First-principles data

Q: What does HSE06 give for aluminum-site osmium (OsAl) in α-Al2O3 (R-3c) (charge +2, spin 3/2, about C3 symmetry, nucleus: Os with 6 O at 1.91 to 1.96 Å, part of the defect and with the most spin) (remark: transition-metal guests' couplings missed their lab check; much of the isotropic part may be the PAW potential's error; the PAW potential made test molecules' isotropic parts too large; the orbital term is left out, and may be large; the isotropic part lacks core polarization; in a test radical the isotropic part was over 25% off the all-electron value)?
A: The ¹⁸⁹Os A-tensor principal component of least magnitude is -326 MHz, the principal ¹⁸⁹Os hyperfine coupling constant (second largest in magnitude) is -328 MHz and the ¹⁸⁹Os A-tensor principal component (largest in magnitude) is -328 MHz.